1. tungsten (Pm-3n), hafnium diffusion by exchange with a vacancy, on W's site, paired with a vacancy of W: PBEsol on r²SCAN geometries (remark: not checked against measurements) energy barrier for migration parallel to [100] 3.53 eV, upper bound on the migration barrier for three-dimensional diffusion 3.77 eV, highest saddle-point energy for solute jumps, relative to the most stable solute–vacancy pair 0.34 eV, E_b(solute–vacancy), with E_b > 0 for attraction 0.57 eV
2. diffusion of the Si vacancy along the Σ9 (221)[1-10] symmetric tilt grain boundary in fluorite CoSi2: RPBE (remark: not checked against measurements) migration activation energy E_a,m parallel to [1-10] 1.44 eV, migration activation energy E_a,m parallel to [11-4] 1.75 eV, minimum migration barrier over directions, relative to the bulk value -0.21 eV, migration barrier in the easiest direction minus the bulk's, plus the segregation energy -1.43 eV